DFT results

HSE06+BSE run on cubic Hf3SnO8 (hafnium tin oxide) in P-43m, #215 finished: BSE refractive index at 589 nm = 2.223
HSE06+BSE run on tetragonal MgS (magnesium sulfide) in P4/nmm, #129 finished: BSE refractive index at 589 nm = 2.356; vs expt.: MgS (B1, Fm-3m): refractive index = 2.271 (at 589 nm)
HSE06+BSE run on tetragonal InAl2N3 (indium aluminum nitride) in I-4m2, #119, under uniaxial strain of +1.5% in the [110] direction finished: BSE refractive index at 589 nm = 2.487
HSE06+BSE run on orthorhombic copper zinc silicon sulfide, pressure: 2.5 GPa finished: BSE refractive index at 589 nm = 2.732